{"compound": "Ir3Ru/Ru(0001) at −1.2% strain, 85 °C, 10000 Pa", "method": "VASP (RPBE)", "lowest second-layer exchange energy [eV]": 0.33, "ΔE‡(O + H) [eV]": 1.22, "base-10 logarithm of the cleaning time in seconds": 4.40}
{"compound": "stack of Cu3Pt on nickel on copper (111) at T = 150 °C", "method": "Our DFT code (PBE)", "lowest second-layer exchange energy [eV]": 0.11, "CO adsorption energy E_ads [eV]": -1.79, "ν_C–O (on-top CO) [cm-1]": 2055}
{"compound": "Ru(0001) covered with a layer of Ir3Au", "method": "VASP (RPBE)", "lowest second-layer exchange energy [eV]": 0.10, "residual of OH from the linear scaling relationship (LSR) [eV]": 0.20, "ORR overpotential η_ORR [V]": 0.885, "dissolution potential (E_diss) [V]": 1.21}
{"compound": "Os3Pd/Os(0001) at 150 °C and 100 Pa", "method": "Our DFT code (PBE)", "lowest second-layer exchange energy [eV]": 1.20, "energy barrier for the OH + H reaction [eV]": 0.96, "base-10 logarithm of the cleaning time in seconds": 6.64}
{"compound": "Pt3Pd/Ir(111) at 30 °C and 2000 Pa", "method": "RPBE", "lowest second-layer exchange energy [eV]": 0.65, "ΔE‡(O + H) [eV]": 0.89, "energy barrier for the OH + H reaction [eV]": 0.34}
{"compound": "Pt/Ni/Rh(111) at 150 °C", "method": "Our DFT code (PBE)", "lowest second-layer exchange energy [eV]": 0.51, "M-CO stretch of top-site CO [cm-1]": 459, "temperature for thermal desorption [K]": 291, "CO coverage θ [ML]": 0.17}
{"compound": "Pt/Rh(111) at +1% strain, 150 °C, 100 Pa", "method": "Our DFT code (PBE)", "lowest second-layer exchange energy [eV]": 0.29, "ΔE‡(O + H) [eV]": 0.80, "energy barrier for the OH + H reaction [eV]": 0.21, "base-10 logarithm of the cleaning time in seconds": -2.75}
{"compound": "Pt3Pd/Ru(0001) at 115 °C and 2000 Pa", "method": "Our DFT code (PBE)", "lowest second-layer exchange energy [eV]": 0.79, "ΔE‡(O + H) [eV]": 0.74, "energy barrier for the OH + H reaction [eV]": 0.34, "base-10 logarithm of the cleaning time in seconds": -3.31}
{"compound": "−1.5%-strained Pt/Ru(0001) surface at 3000 Pa and 300 °C", "method": "RPBE", "lowest second-layer exchange energy [eV]": 0.99, "ΔE‡(O + H) [eV]": 0.71, "energy barrier for the OH + H reaction [eV]": 0.29}
{"compound": "Pd3Rh/Ir/Ru(0001) at +2% strain", "method": "RPBE", "lowest second-layer exchange energy [eV]": 0.29, "residual of OH from the linear scaling relationship (LSR) [eV]": -0.13}
{"compound": "Au(111) at −2% strain", "method": "RPBE", "lowest second-layer exchange energy [eV]": 0.00, "residual of OH from the linear scaling relationship (LSR) [eV]": 0.08, "dissolution potential (E_diss) [V]": 1.48}
{"compound": "(0001) surface of ruthenium at 100 Pa and 300 °C", "method": "RPBE", "lowest second-layer exchange energy [eV]": 0.00, "energy barrier for the OH + H reaction [eV]": 1.08}
{"compound": "Pt3Sn/Ru(0001), 160 °C, 10000 Pa", "method": "RPBE", "lowest second-layer exchange energy [eV]": 1.20, "ΔE‡(O + H) [eV]": 0.48, "energy barrier for the OH + H reaction [eV]": 0.41}
{"compound": "Os(0001) surface under +2% strain at 270 °C and 10000 Pa", "method": "Our DFT code (PBE)", "lowest second-layer exchange energy [eV]": 0.00, "ΔE‡(O + H) [eV]": 1.63, "energy barrier for the OH + H reaction [eV]": 0.86, "base-10 logarithm of the cleaning time in seconds": 1.48}
{"compound": "Au3Ag/Au(111), 180 °C, 100 Pa", "method": "RPBE", "lowest second-layer exchange energy [eV]": -0.10, "ΔE‡(O + H) [eV]": 0.76, "energy barrier for the OH + H reaction [eV]": 0.33}
{"compound": "Pt/Co/Ru(0001) at 200 °C", "method": "RPBE", "lowest second-layer exchange energy [eV]": 0.44}
{"compound": "Au3Pd/Au(111) at +1.5% strain, 400 °C, 10000 Pa", "method": "VASP (RPBE)", "lowest second-layer exchange energy [eV]": -0.35, "ΔE‡(O + H) [eV]": 0.86, "energy barrier for the OH + H reaction [eV]": 0.38, "base-10 logarithm of the cleaning time in seconds": -0.94}
{"compound": "Pt/Ir/Pt(111) near-surface alloy strained by −1%", "method": "RPBE", "lowest second-layer exchange energy [eV]": 0.40, "dissolution potential (E_diss) [V]": 1.38}
{"compound": "Pt(111) (ε = +1%)", "method": "Our DFT code (PBE)", "lowest second-layer exchange energy [eV]": 0.00, "residual of OH from the linear scaling relationship (LSR) [eV]": 0.32, "ORR overpotential η_ORR [V]": 0.780, "dissolution potential (E_diss) [V]": 1.18}
{"compound": "Rh3Cu/Ru(0001) at 160 °C and 10 Pa", "method": "Our DFT code (PBE)", "lowest second-layer exchange energy [eV]": 0.56, "ΔE‡(O + H) [eV]": 1.44, "energy barrier for the OH + H reaction [eV]": 1.04, "base-10 logarithm of the cleaning time in seconds": 2.22}
{"compound": "Pd3Ru/Ru(0001) at +2% strain", "method": "Our DFT code (PBE)", "lowest second-layer exchange energy [eV]": 1.08, "residual of OH from the linear scaling relationship (LSR) [eV]": -0.29, "ORR overpotential η_ORR [V]": 1.68, "overpotential for the hydrogen evolution reaction [V]": 0.24}
{"compound": "Pt3Au/Ir/Pd(111)", "method": "RPBE", "lowest second-layer exchange energy [eV]": 0.48, "dissolution potential (E_diss) [V]": 1.35}
{"compound": "+1.3% strained Pt3In/Re/Os(0001) surface at 250 °C", "method": "VASP (RPBE)", "lowest second-layer exchange energy [eV]": 1.85, "CO adsorption energy E_ads [eV]": -0.777, "M-CO stretch of top-site CO [cm-1]": 443, "ν_C–O (on-top CO) [cm-1]": 2053}
{"compound": "Pt/Cu/Pt(111) sandwich structure", "method": "RPBE", "lowest second-layer exchange energy [eV]": 0.39, "dissolution potential (E_diss) [V]": 1.34}